r2SCAN with spin–orbit coupling predicts that Ba$_3$TeO$_6$ [R$\bar{3}$] has a valence spin splitting of 0.00 meV, a valence spin splitting coefficient α of 0.00 eV Å, a conduction spin splitting of 0.00 meV and a conduction spin splitting coefficient α of 0.00 eV Å. r2SCAN with spin–orbit coupling predicts that CsAc$_2$F$_7$ [Cmmm] has a valence spin splitting of 0.00 meV, a valence spin splitting coefficient α of 0.00 eV Å, a conduction spin splitting of 0.00 meV and a conduction spin splitting coefficient α of 0.00 eV Å. r2SCAN with spin–orbit coupling gives K$_2$GeOS$_2$ [C2/m] a valence spin splitting of 0.00 meV, a valence spin splitting coefficient α of 0.00 eV Å, a conduction spin splitting of 0.00 meV and a conduction spin splitting coefficient α of 0.00 eV Å. r2SCAN with spin–orbit coupling predicts that CsCd$_4$P$_3$ [P4/mmm] has a valence spin splitting of 0.00 meV, a valence spin splitting coefficient α of 0.00 eV Å, a conduction spin splitting of 0.00 meV and a conduction spin splitting coefficient α of 0.00 eV Å.